First-principles data

Task: estimate the HSE06 result for Ba(N3)2 (P21/m).
Answer: volume 16.5 Å³/atom